First-principles data

The complex formed by interstitial H and a C vacancy in 4H-silicon carbide (at the k site of C, total magnetic moment 1 μ_B for q = 0 and 0 μ_B for q = -1) was studied in HISS (remark: such values missed their lab check), where its full width at half maximum of the emission band at 0 K for hole capture at charge -1 equals 0.39 eV.
Within DD-r2SCAN, interstitial H next to interstitial N in wurtzite GaN [P63mc] (net spin 0 μB at charge +2 and 1 μB at charge +1) (remark: a lower electronic state was found; the pair isn't bound at some charges; such values missed their lab check) is found to have a PL FWHM (0 K, electron capture, initial charge +2) of 0.52 eV.